Computed values

Li2TaNbO6 in #148, +2.4% biaxial strain in the (0001) plane / DFT (PBEsol) / lattice parameter a: 5.286 Å / unit cell dimension c: 13.49 Å / D_calc: 5.855 g/cm^3 / average distance from each atom to its closest neighbor: 2.002 Å / minimum distance from Nb to its nearest neighbors: 1.988 Å / largest Nb–ligand distance in the first coordination shell: 1.988 Å
TiV2NbO8 in C2/m, +1% biaxial strain in the (010) plane / DFT (PBE) / lattice parameter a: 9.435 Å / b-axis lattice constant: 5.883 Å / unit cell dimension c: 4.719 Å / D_calc: 4.699 g/cm^3 / average distance from each atom to its closest neighbor: 1.961 Å / minimum distance from V to its nearest neighbors: 1.953 Å